Computed values

- C49 TiSi2 (Cmcm), (110) surface, 10.3 Å film: PW91 (remark: doubtful: it includes the strain energy of another functional's geometry) surface energy γ 1.8 J/m²
- Zr2CN (P4/mmm): WC density of states N(E) averaged over approximately EF ± 0.2 eV 0.255 states/eV per atom, average Fermi velocity 7.886 10⁵ m/s
- Fe2Co (001) (Fmmm, No. 69), 18.1 Å thin film: PBE density of states N(E) averaged over approximately EF ± 0.2 eV 0.749 states/eV per atom, spin polarization around the Fermi energy -50.69 %, largest atomic spin magnetic moment 2.702 Bohr magnetons
- rutile magnesium fluoride (P42/mnm, No. 136), S_{F} defect, biaxial ε∥ = +1.5% on (001), doping level 1/16: SevenNet-0 (machine-learned potential) energy of substitution 6.3 eV
- ordered MgS0.75Te0.25 (Pm, No. 6): PBEsol formation energy from the elements -1.3 eV/atom
- ordered Ta0.8Nb0.2N (P-6m2, No. 187), Zr_{Nb} defect, 1 out of 4: r2SCAN unit-cell parameter a 2.947 angstrom, c-axis length 14.43 angstrom, mean distance between the dopant and its 6 nearest neighbours 2.279 angstrom, volume change per atom 0.641 %
- ordered Si0.5Ge0.5 (Cm, No. 8), Sb_{Ge} defect (next to 3 Ge and 1 Si), 1 out of 18: PBE unit-cell parameter a 13.21 angstrom, b-axis lattice constant 3.981 angstrom, c-axis length 5.642 angstrom, mean distance between the dopant and its 4 nearest neighbours 2.641 angstrom, volume change per atom 1.128 %
- trigonal Te (P3221), (0001) surface, 7.9 Å film: HSE06 work function φ 5.1 eV; vs observed: Te (P3121): work function 4.7 eV (contact potential)
- SnSi5 (I-4m2, No. 119), V_{Sn}^{0} defect, Si-rich limit, 30-atom supercell: PBEsol defect formation energy 2.2 eV
- ordered Hf0.125Ti0.875Si (Pm, No. 6): PBEsol density of states N(E) averaged over approximately EF ± 0.4 eV 0.407 states/eV per atom
- hafnium tetrachloride (P-1, No. 2), Se_{Cl} defect (2-fold site), 1 out of 24: PBE+D3(BJ) energy of substitution 2.8 eV
- CdZnO2 (P-4m2), neutral Zn-on-Cd antisite, under -2.4% of biaxial strain in the (001) plane (on the ordered crystal's own axes), 32-atom cell, from the pure elements: PBE (remark: doubtful: it includes the strain energy of another functional's geometry) defect formation energy -1.2 eV
- Bi4SSeTe4 (C2/m, No. 12), free-standing 2D crystal, 1-layer slab: LDA EA 4.7 eV
- magnesium metasilicate (100) (C2/m, No. 12), 10.3 Å thin film: WC calculated minimum direct energy gap 3.106 eV; vs observed: bulk MgSiO3 (enstatite, Pbca): band gap 8.8 eV (300 K, normal-incidence specular reflectance)
- MoGaSi (0001) (P3212, No. 153), 13.2 Å thin film: PBE surface energy γ 2.0 J/m²
- In3Ga2AlAs6 (P3m1, No. 156), Sn_{As} defect (site 6 of 6), 1 out of 18: r2SCAN (remark: doubtful: it includes the strain energy of another functional's geometry) energy of substitution 2.0 eV
- ordered Ga0.75Al0.25N (P3m1, No. 156), Ge_{N} defect (site 3 of 4), 1 out of 16: PBE+D2 (remark: doubtful: it includes the strain energy of another functional's geometry) energy of substitution 5.2 eV
- Li3Al2GaO6 (010) (C2/m, No. 12), 8.5 Å thin film: HSE06@PBE EA 2.3 eV
- diplatinum silicide (010) (Pnma, No. 62), 7.3 Å thin film: PBE (remark: doubtful: it includes the strain energy of another functional's geometry) surface energy γ 1.4 J/m²
- ordered GaP0.2As0.8 (R3m, No. 160): PBEsol mh* (harmonic average over directions) 0.098 m_e
- Si2CGe (R3m), (11-20) surface, 5.3 Å film: PBEsol average nearest-neighbor distance 2.001 angstrom, film thickness t from the outermost nuclear positions 4.539 angstrom, minimum atomic pair distance r_min 1.804 angstrom
- ordered W0.25Mo0.75N (P-3m1, No. 164), B_{N} defect (next to 3 Mo and 3 W), 1 out of 16: LAK (remark: doubtful: it includes the strain energy of another functional's geometry) energy of substitution -0.2 eV
- SiO2, (001) film, about 7 Å thick, with Se for the outermost O: r2SCAN+rVV10 EA 3.9 eV
- MgScGe2 (Amm2), (010) surface, 8.1 Å film: PBEsol average nearest-neighbor distance 2.648 angstrom, film thickness t from the outermost nuclear positions 6.494 angstrom, minimum atomic pair distance r_min 2.470 angstrom